Computed values

Formula	Space group	System	Theory	Result
tetragonal lanthanum oxyselenide	I4/mmm	under biaxial strain of +0.5% in the (001) plane	r2SCAN	total energy per atom referenced to zero strain 0.512 meV/atom; direction-averaged in-plane stress σip (positive for tension) 0.896 GPa
tetragonal Al2SiS	I-42d	uniaxial [100] strain of -2%	r2SCAN	total energy per atom referenced to zero strain 1.704 meV/atom; stress along the uniaxial loading direction (positive for tension) -1.216 GPa
monoclinic SnCdCu2Se3Te	Cm	under biaxial strain of -1.5% in the (010) plane	PBEsol	total energy per atom referenced to zero strain 3.384 meV/atom; direction-averaged in-plane stress σip (positive for tension) -1.412 GPa
cubic perovskite strontium titanate	-	under +3.38% shear between [110] and [001]	r²SCAN+D3(BJ)-ATM	total energy per atom referenced to zero strain 5.221 meV/atom; tangential stress 4.175 GPa
Ga3NAs2	I-4m2	+0.5% biaxial strain in the (001) plane	PBEsol	total energy per atom referenced to zero strain 0.400 meV/atom; direction-averaged in-plane stress σip (positive for tension) 0.715 GPa
2H β-CuCNS	-	under +5.4% shear between [0001] and [1-100]	PET-OMAD-S (machine-learned potential)	total energy per atom referenced to zero strain 1.265 meV/atom; tangential stress 0.451 GPa
zinc-blende HgSe	F-43m	-2% biaxial strain in the (110) plane	PBEsol+D3	total energy per atom referenced to zero strain 5.024 meV/atom; direction-averaged in-plane stress σip (positive for tension) -1.332 GPa
tetragonal cadmium tin zinc telluride CdSnZn2Te4	I-4	uniaxial [001] strain of +1.5%	LDA	total energy per atom referenced to zero strain 0.386 meV/atom; stress along the uniaxial loading direction (positive for tension) 0.272 GPa
orthorhombic barium lead lutetium oxide BaPbLu4O8	Amm2	+3% biaxial strain parallel to (001), zero out-of-plane strain	PBEsol	total energy per atom referenced to zero strain 21.93 meV/atom; direction-averaged in-plane stress σip (positive for tension) 7.479 GPa
gahnite (zinc aluminate)	-	uniaxial [111] strain of -1.5%	r²SCAN+D3(BJ)	total energy per atom referenced to zero strain 2.412 meV/atom; stress along the uniaxial loading direction (positive for tension) -5.497 GPa
Mg2Zn2SSe3	P3m1	-2% uniaxial strain along [11-20]	SevenNet-0 (machine-learned potential)	total energy per atom referenced to zero strain 1.690 meV/atom; stress along the uniaxial loading direction (positive for tension) -1.114 GPa
trigonal SnGeSiO6	P312	-4.5% biaxial strain parallel to (0001), zero out-of-plane strain	optB88-vdW	total energy per atom referenced to zero strain 83.64 meV/atom; direction-averaged in-plane stress σip (positive for tension) -32.65 GPa